NiSi2 in Fm-3m, K on Si's site, rich limits set by the pure elements or spontaneous vacancies, ignoring other compounds by optB86b-vdW on r2SCAN geometries (remark: not checked against measurements) → heat of solution of bulk potassium at the Ni-rich limit 3.45 eV, heat of solution of bulk potassium at the Si-rich limit 3.94 eV
extra Ti atom in amorphous fluorosilicate glass (SiOF) with 7% F, charge +1 e, most stable site in each amorphous cell, cell-averaged by r2SCAN (remark: this method missed its lab check; the glass is a bond-switching model) → nearest-neighbor distance of Ti 1.75 Å